{"formula": "HfZrO₄(010) slab", "sg": "P2₁/m", "case": "film thickness 3.6 Å", "xc": "LDA", "ionization potential [eV]": 6.43}
{"formula": "TiNbRu4Al2", "sg": "P4/mmm", "case": "Si substituting for Al (site 2 of 2), 1 in 8", "xc": "LDA", "lattice parameter a [angstrom]": 4.262, "unit-cell parameter c [angstrom]": 6.031, "mean dopant–neighbour distance over the 8 closest atoms [angstrom]": 2.574, "per-atom volume change ΔV/V0 [%]": -0.447}